{"compound": "TlSeS", "space_group": "P2₁/c, no. 14", "system": "at 1.5 GPa", "method": "HSE06+D3(BJ)", "theoretical band gap [eV]": 1.00}
{"compound": "Zn3MnO4", "space_group": "Pmmm", "method": "HISS", "net magnetic moment μ [μB/atom]": 0.00}
{"compound": "Cs2TiClBr5", "space_group": "I4mm", "method": "r²SCAN", "crystal density [g/cm^3]": 4.005, "nearest-neighbor distance averaged over all atoms [Å]": 2.768, "cell parameter a [Å]": 7.593, "c-axis lattice parameter [Å]": 10.77, "avg. NN distance at the Ti site (6 neighbors) [Å]": 2.496}
{"compound": "Ru₂PtGa₃", "space_group": "P4/mmm, no. 123", "method": "GGA-PBEsol", "ΔE_f [eV per atom]": -0.45}
{"compound": "MgCd₃Se₂Te₂", "space_group": "P3m1, no. 156", "method": "r²SCAN", "polycrystalline shear modulus in the Voigt-Reuss-Hill approximation [GPa]": 14.03, "Young's modulus (Voigt–Reuss–Hill average) [GPa]": 38.09, "c11 [GPa]": 64.42, "c12 [GPa]": 36.79, "c13 [GPa]": 31.14}
{"compound": "Hf₃N₂", "space_group": "R-3c, no. 167", "method": "DFT-LDA", "remark": "doubtful: it includes the strain energy of another functional's geometry", "ΔE_f [eV per atom]": -1.75}
{"compound": "changchengite (IrBiS)", "system": "-3.6% uniaxial strain along [001]", "method": "TASK", "theoretical direct gap E_g,dir [eV]": 1.464}
{"compound": "iron(III) telluride", "space_group": "R-3, no. 148", "method": "MACE-MPA-0 (machine-learned potential)", "polycrystalline shear modulus in the Voigt-Reuss-Hill approximation [GPa]": 31.32, "Young's modulus (Voigt–Reuss–Hill average) [GPa]": 73.15, "c11 [GPa]": 83.26, "c12 [GPa]": 18.31, "c13 [GPa]": 15.93, "c33 [GPa]": 65.67}